Calculated properties

Crystal & Symmetry & Case & Functional & Result \\
\hline
WThSi2 & No. 62 & (110)-oriented surface & DFT (LDA) & surface energy σ 1.89 J/m² \\
V2ScYO8 & No. 119 & - & DFT-r2SCAN & volume per atom 12.5 A^3/atom \\
Sn2Hf2C & No. 164 & - & DFT-r2SCAN & volume per atom 20.6 A^3/atom \\
Tl2SeO4 & No. 62 & - & r²SCAN+rVV10 & total magnetic moment per atom 0.00 μB per atom \\
In2CoFe4 & No. 166 & (10-14)-oriented surface & DFT-r2SCAN & surface energy σ 1.50 J/m² \\
MnLaCsSe3 & No. 63 & - & DFT-r2SCAN & E_f -1.73 eV per atom \\
Ni3B & No. 62 & - & a learned potential, quasi-harmonic to first order, on a structure that the potential relaxed and DFT didn't & direction-averaged linear CTE at room temperature (MLIP) 10.1 ppm/K; mean linear thermal expansion coefficient from 300 to 1000 K predicted by a machine-learning potential 11.3 ppm/K; MLIP-predicted mode-averaged Gruneisen parameter at room temperature 1.82; (∂P/∂T)_V at room temperature from a machine-learned interatomic potential 6.81 MPa/K; axial thermal expansivity along a at room temperature using a machine-learned force field 12.2 ppm/K; MLIP-predicted axial thermal expansion coefficient α_b at room temperature 9.2 ppm/K \\
Y6In3O2 & I4/mmm & - & RPA on RPBE's orbitals, for r²SCAN+rVV10's lowest face & E_surf (RPA) 0.86 J/m² \\
Ag7Ba8LiTe8F8 & No. 119 & (102)-oriented surface & r²SCAN+rVV10 & surface energy σ 0.52 J/m² \\
TiAg40Si7O32 & No. 8 & - & r²SCANh & total magnetic moment per atom 0.00 μB per atom \\
HgCaBaTe3 & No. 63 & - & r²SCAN+rVV10 & E_f -1.39 eV per atom \\
Ga15Mg2Sr2 & No. 166 & - & DFT-r2SCAN & E_f -0.18 eV per atom \\